r2SCAN meta-GGA run on Ca2CuO3 in Immm, Bi substituting for Cu, 11.1% Bi doping finished: cell length a = 3.271 angstrom, b-axis lattice constant = 3.818 angstrom, cell length c = 12.25 angstrom, mean dopant-site bond length (CN = 4) = 2.145 angstrom, relative change in mean atomic volume = 2.893 %